{"compound": "wurtzite GaN", "space_group": "P6₃mc", "system": "vacancy–Ca defect pair (V_Ga–Ca_Ga), net magnetization 2 μB (q = -2), 1 μB (q = -3)", "method": "HSE06", "remark": "one charge is never the lowest (negative U); the pair isn't bound at some charges; such barriers missed their lab check, and real ones can be far lower", "Marcus barrier for electron capture in charge state -2 [eV]": 0.16, "Marcus barrier for hole capture in charge state -3 [eV]": 0.99}
{"compound": "m-HfO₂", "system": "Zr–N defect pair (Zr_Hf–N_O), charge +2, spin 1/2, on the O site with 3 Hf at a mean 2.08 Å, about C1 symmetry, nucleus: Zr with 6 O at 2.04 to 2.28 Å and 1 N at 2.15 Å, part of the defect, 2.15 Å from the atom with the most spin", "method": "DD-PBE0 on HSE06 geometries", "remark": "the isotropic part is numerically unsure by about 3 MHz; the isotropic part lacks core polarization", "isotropic hyperfine parameter a for zirconium-91 [MHz]": 3.70}
{"compound": "gaseous CClBrI", "system": "name: bromochloroiodomethyl radical", "method": "binary-encounter-Bethe (BEB) theory on G0W0 levels//ωB97X-D3(BJ)", "remark": "not checked against measurements", "electron-impact total ionization cross section (TICS) at 10 eV [Å²]": 0.189, "electron-impact total ionization cross section (TICS) at 12 eV [Å²]": 1.10, "electron-impact total ionization cross section (TICS) at 15 eV [Å²]": 3.44, "electron-impact total ionization cross section (TICS) at 20 eV [Å²]": 7.14, "electron-impact total ionization cross section (TICS) at 30 eV [Å²]": 11.7, "electron-impact total ionization cross section (TICS) at 50 eV [Å²]": 14.7}
{"compound": "amorphous ternary oxide containing indium and zinc in a mole ratio of 5 to 1", "system": "O atom (bonded to 3 In at 2.05 to 2.13 Å), sample 3, generated by quenching, no defect introduced", "method": "LAK on r2SCAN geometries", "remark": "such values missed their lab check; a learned potential made the glass", "¹⁷O quadrupolar coupling constant C_Q [MHz]": 3.56}
{"compound": "W replacing Ga near the interface of an amorphous HfO₂ layer on amorphous InGa₃Zn₂O₈", "system": "0.9 Å into the amorphous InGa3Zn2O8 from interface 2, at a site bonded to 4 O, Fermi level at the VBM of amorphous InGa3Zn2O8, against bcc W and α-Ga", "method": "HSE06", "remark": "one site in one model; includes a wider rearrangement of the stack; not converged with the cell's size; a hybrid's energy for a metal is a doubtful reference; not checked against measurements", "formation energy, charge state +3 [eV]": -7.09}
{"compound": "gas-phase protolysis WH2Cp2 + HBr → WHCp2Br + H2", "method": "ωB97X-D3(BJ)", "length of the newly formed W–Br bond in the first product [Å]": 2.60, "Mayer bond index for the W-Br bond formed in the first product": 0.78, "Hirshfeld partial charge on the W atom of the first product [e]": 0.25, "second-product H–H separation for the newly formed bond [Å]": 0.76, "MBO of the newly formed H–H bond in the second product": 1.00}
{"compound": "alpha-Al₂O₃", "system": "Ga–Cl defect pair (Ga_Al–Cl_O), charge +2, spin 1/2, about C1 symmetry, nucleus: Al with 6 O at 1.81 to 2.02 Å, 1.86 Å from the atom with the most spin", "method": "HSE06", "remark": "the isotropic part lacks core polarization", "²⁷Al isotropic hyperfine coupling constant [MHz]": -27.6, "axial part b of the aluminum-27 hyperfine interaction (A∥ = A_iso + 2b) [MHz]": 0.83}
{"compound": "(2×1) Si(100) with Cl on every dimer atom, one each", "system": "etch step (*Si)2SnCl2 + Cl(g) → (*Si)SnCl3 + *Si• (Cl• breaking the Sn-Si back bond, from the Sn side; once the site has reacted with 1 Cl2; Sn in place of the reacting Si atom), 1.18 nm^2 surface supercell", "method": "HSE06-D3(BJ)//r2SCAN+rVV10", "remark": "not checked against measurements; includes the strain of a crowded layer; without the halogen atom's spin-orbit coupling", "reactant adsorption energy before reaction (negative means binding) [eV]": -0.37, "reaction energy relative to the separated reactants [eV]": -1.70}
{"compound": "reaction CoCp(CO)2* → Co(cyclo[CCHCHCHCH])(CO)2* + H* on Si-terminated CoSi2(111) precovered with 2.7 N(CH3)2 per nm²", "system": "cell cross-section 1.49 nm^2", "method": "harmonic transition-state theory on r2SCAN+rVV10//rev-vdW-DF2", "remark": "the same calculation in rev-vdW-DF2 missed its lab check on clean surfaces' barriers; may be too fast, as any rise to the separated fragments isn't counted", "log10 of the forward rate coefficient in s⁻¹ at 200 °C": 0.8, "log10 of the forward rate coefficient in s⁻¹ at 300 °C": 2.8, "log10 of the forward rate coefficient in s⁻¹ at 400 °C": 4.3, "log₁₀ of the reaction probability per gas-surface collision at 300 °C, without blocking by the layer": -3.1}
{"compound": "reactant complex of the gas-phase ligand exchange WH2Cp2 + Al(C2H5)3 → WH(C2H5)Cp2 + AlH(C2H5)2", "system": "total electron spin 0", "method": "ωB97X-D3(BJ)", "r(Al–H) for the bond made in the reaction [Å]": 1.98, "Al-H MBO (bond formed on reaction)": 0.16}
{"compound": "transition state of the gas-phase protolysis TaH3Cp2 + HCOOH → TaH2(HCOO)Cp2 + H2", "system": "on the singlet potential energy surface", "method": "ωB97X-D3(BJ)", "interatomic distance R(Ta-H) of the cleaving bond [Å]": 1.91, "bond order (Mayer) of the Ta–H bond undergoing cleavage": 0.41, "interatomic distance R(H-O) of the cleaving bond [Å]": 1.49, "bond order (Mayer) of the H–O bond undergoing cleavage": 0.23, "length of the developing tantalum–oxygen bond [Å]": 2.54, "Mayer bond index for the forming Ta-O bond": 0.36}
{"compound": "amorphous ternary oxide containing indium and gallium in a mole ratio of 1 to 1", "system": "In atom (with a share of the trapped electrons; neighbours O at 2.06, 2.11 and 2.24 Å; nearest metal In at 2.79 Å; 4.55 Å from the defect) at interstitial H (charge -1; as a hydroxyl; nearest metals Ga at 2.3 Å, Ga at 2.6 Å, In at 2.6 Å, Ga at 2.7 Å and In at 2.7 Å)", "method": "LAK on r2SCAN geometries", "remark": "such values missed their lab check, which had only other elements; a learned potential made the glass; metals trap two of the electrons, and in HSE06 such forms are almost never as stable as charge +1; includes a lasting rearrangement of the glass", "indium-115 quadrupolar coupling C_Q [MHz]": 413, "quadrupolar asymmetry": 0.39}